HSE06 hybrid DFT run on La2NiZn in Amm2, at 6 GPa finished: volume = 23.2 Å³/atom
DFT (PBEsol) run on Ra2ScBiO6 in Fm-3m (remark: doubtful) finished: hole mass (harmonic mean over directions) = 1.207 m_e
DFT-LDA run on hR24-WB3 finished: volume = 9.0 Å³/atom
SevenNet-l3i5 (machine-learned potential) run on In1 Sb1 Te4 in C2/m finished: shear modulus (Hill average) = 7.40 GPa, Young's modulus (Hill average) = 20.81 GPa, Poisson's ratio (Hill average) = 0.406, longitudinal speed of sound in a polycrystal = 2.682 km/s, transverse speed of sound in a polycrystal = 1.068 km/s, elastic Debye temperature = 113.6 K
r2SCAN meta-GGA run on Ga2AlP3 in I-4m2, +2% biaxial strain in the (001) plane finished: volume = 20.8 Å³/atom
rVV10 run on YTeH in C2/m (remark: without LO-TO splitting) finished: highest zone-center phonon = 4244 cm-1
MACE-MPA-0 (machine-learned potential) run on Ca1 P1 Pd2 Si1 in I4mm finished: lowest optical phonon at the zone centre (negative if imaginary) = 80.09 cm⁻¹
DFT (PBEsol) run on Ag1 Li1 O4 S1 in I-4 finished: electron effective mass = 0.62 m_e